First-principles data

With DFT-r2SCAN, we obtain for heavily doped GaAs (F-43m) with 1.56% substitution of Ga by Al ([Al] = 3.4×10²⁰ cm⁻³) (periodic array of neutral dopants, at the undoped r2SCAN lattice, site symmetry -43m) (remark: not checked against measurements) a mean NN distance dNN of Al of 2.452 Å, an Al offset from the regular lattice position of 0.00 Å and a mean nearest-neighbour distance at the substitution site in the pristine host of 2.454 Å.